Computed values

Compound  System  Functional  Remark  Result
a free-standing (001) film of 6 cation layers cut from non-polar orthorhombic (Pbcn) HfO2  indexed on a 4.9 × 5.7 × 5.2 Å cell, with 2 H2O taken up on each face per 28 Å² cell  one-shot HSE06 on r2SCAN+rVV10 orbitals and geometries  this method missed its lab check; sensitive to the arrangement of H; the k-mesh can miss a band edge  ionisation potential from the bulk valence band maximum averaged over the two faces 7.86 eV
a free-standing (001) film of 6 cation layers cut from tetragonal (P42/nmc) Hf0.5Zr0.5O2  indexed on a 3.6 × 3.6 × 5.2 Å cell, Hf and Zr in alternate planes, 1×2 cell, bare  one-shot HSE06 on r2SCAN+rVV10 orbitals and geometries  this method missed its lab check; it may have no barrier to the lower form; only metastable; the k-mesh can miss a band edge  ionisation potential from the bulk valence band maximum averaged over the two faces 8.93 eV
freestanding (010)-oriented antipolar Pbca ZrO2 thin film with a thickness of 6 cation layers  indexed on a 10.1 × 5.3 × 5.1 Å cell, bare  r2SCAN+rVV10  not checked against measurements; the k-mesh can miss a band edge  ionisation energy (mean of both faces) 8.16 eV; electron affinity E_vac − E_C (avg. of both sides) 4.54 eV; calculated energy gap (counting any surface states) 3.62 eV